Computed values

- BaPbOTe (Pnma): r2SCAN+rVV10 net magnetization 0.00 μB/atom
- Zr4BN3 (I4/mmm): r2SCAN+rVV10 net magnetization 0.00 μB/atom
- calcium ruthenium phosphide CaRu6P4 (P-6m2): r²SCAN net magnetization 0.00 μB/atom
- Ga2GeO5 (Pnnm): r2SCAN+rVV10 net magnetization 0.00 μB/atom
- CsSnSbTe3 (P3m1): r2SCAN+rVV10 net magnetization 0.00 μB/atom
- Li60Ta11PO60 (C2/m): r²SCAN net magnetization 0.00 μB/atom
- L10 CoPd: r²SCAN net magnetization 1.19 μB/atom [expt.: CoPd (Fm-3m): saturation moment per atom 1.16 μB (extrapolated to 0 K and infinite field, magnetic induction)]
- Ga4Sb3As (P-43m): r2SCAN+rVV10 net magnetization 0.00 μB/atom
- Sr6Pt (Pnma): r²SCAN net magnetization 0.07 μB/atom
- CdAl4P4Se (R3m): r2SCAN+rVV10 net magnetization 0.00 μB/atom
- Al4B6O15 (R3): HSE06 net magnetization 0.00 μB/atom
- quadruple perovskite CeCu3Mn4O12: r²SCAN (remark: the magnetic order is undecided) net magnetization 0.51 μB/atom